compound & symmetry & case & method & remark & result \\
\hline
rhombohedral cadmium scandium indium oxide Cd2Sc3InO8 & R-3m, rhombohedral & -1.2% equibiaxial strain in (0001) & r2SCAN & - & cell volume per atom 13 Å³/atom \\
Ga2Al3As4Sb & R3m & - & r2SCAN & - & electron band mass 0.09 m0 \\
monoclinic mercury tin zinc selenide HgSn2ZnSe4 & C2/m, monoclinic & - & SevenNet-l3i5 (machine-learned potential) & doubtful: it relaxed to a cell whose proportions differ from the given one's by over 8%; without LO-TO splitting & highest-frequency Γ mode without LO–TO splitting 250 cm^-1 \\
B19 MoRh & - & - & LDA & - & formation energy -0.2 eV atom⁻¹ \\
trigonal CaTlO6I & P312, trigonal & - & HSE06+BSE & - & exciton binding energy (lowest direct state) 0.750 eV; real part of the complex refractive index at 589 nm with excitonic effects 2.082 \\
triclinic Ag2Al2Se2TeS & P1, triclinic & - & CAM-B3LYP & - & theoretical minimum vertical band gap 4.973 eV \\
tetragonal Zn2GeSiN4 & I-4, tetragonal & - & PBEsol & - & formation energy -0.6 eV atom⁻¹ \\
In3Al4P7 & R3m & - & HISS+SOC & - & electron band mass 0.34 m0 \\
NaRhS2 & R-3m & - & PET-MAD-S 1.6 (machine-learned potential) & - & bulk modulus 72 GPa \\
Na2AuCoO4 & Cm & +0.75% biaxial strain in the (100) plane & r2SCAN+rVV10 & - & net magnetization 0.0 μB per atom \\
orthorhombic Cd3Zn2Se2Te3 & Imm2, orthorhombic & -2% equibiaxial strain in (010) & LDA & - & total energy per atom referenced to zero strain 6.115 meV per atom; average of the two in-plane principal stresses (tension taken as positive) -1.716 GPa \\
cubic Ti-Cu-Ir compound TiCu2Ir & Fm-3m, cubic & - & HSE06 & - & cell volume per atom 13 Å³/atom \\